Sr3BeN2O in P4/mmm, no. 123, (110) surface, 5.3 Å film; r2SCAN; E_vac − E_CBM 1.6 eV